{"formula": "HfZr2TiMo2O12", "sg": "P1", "xc": "r²SCAN", "remark": "doubtful: it includes the strain energy of another functional's geometry", "ΔE_mix vs. Cm ZrTiMoO6 and Cm HfZrMoO6 [meV per atom]": -1.490}